DFT results

Ir(EtCp)(cod) adsorbed on Ir(111) (cod: 1,5-cyclooctadiene) was studied in rev-vdW-DF2 (remark: this method missed its lab check on binding energies), where its ΔG$_{ads}$ (harmonic approximation, 200 °C, 10 Pa) equals 0.08 eV, its ΔG$_{ads}$ (harmonic approximation, 300 °C, 10 Pa) equals 0.37 eV and its ΔG$_{ads}$ (harmonic approximation, 400 °C, 10 Pa) equals 0.65 eV.

Within optB88-vdW//rev-vdW-DF2, HCl_ads on tungsten (110) (remark: the same calculation in rev-vdW-DF2 missed its lab check on binding energies) is found to have a ΔG$_{ads}$ (harmonic approximation, 200 °C, 10 Pa) of 0.63 eV, a ΔG$_{ads}$ (harmonic approximation, 300 °C, 10 Pa) of 0.82 eV and a ΔG$_{ads}$ (harmonic approximation, 400 °C, 10 Pa) of 1.02 eV.

Within rev-vdW-DF2, HBr/β-Mo$_{2}$N(001) (mixed Mo/N termination) (remark: this method missed its lab check on binding energies; some starts fell apart, so it may be short-lived) is found to have a ΔG$_{ads}$ (harmonic approximation, 200 °C, 10 Pa) of 0.49 eV, a ΔG$_{ads}$ (harmonic approximation, 300 °C, 10 Pa) of 0.70 eV and a ΔG$_{ads}$ (harmonic approximation, 400 °C, 10 Pa) of 0.91 eV.

SiF$_{3}$N(CH$_{3}$)$_{2}$ adsorbed on Ni-terminated δ-Ni$_{2}$Si(100) (axes b < a < c) was studied in optB88-vdW//rev-vdW-DF2 (remark: the same calculation in rev-vdW-DF2 missed its lab check on binding energies), where its ΔG$_{ads}$ (harmonic approximation, 200 °C, 10 Pa) equals 0.23 eV, its ΔG$_{ads}$ (harmonic approximation, 300 °C, 10 Pa) equals 0.51 eV and its ΔG$_{ads}$ (harmonic approximation, 400 °C, 10 Pa) equals 0.79 eV.